1. Sr$_{2}$Al$_{3}$Zn in R-3m: DFT-r2SCAN resistivity at 300 K 21.7 μΩ cm
2. Ga$_{4}$AsBi$_{3}$ in P-43m: DFT-r2SCAN energy of formation -0.09 eV per atom
3. V2GaC in P63/mmc, +1.2% uniaxial strain along [11-20]: DFT-HSE06 (remark: without LO-TO splitting) top optical phonon 717 cm⁻¹
4. ordered In$_{0.5}$Al$_{0.5}$P$_{0.75}$As$_{0.25}$ in R3m: DFT-HSE06 calculated band gap 1.49 eV